Calculated properties

- NbAuAl2 in P4/mmm, +1% biaxial strain in the (100) plane: HSE06 hybrid DFT (remark: without LO-TO splitting) highest Γ-point phonon frequency 323 cm^-1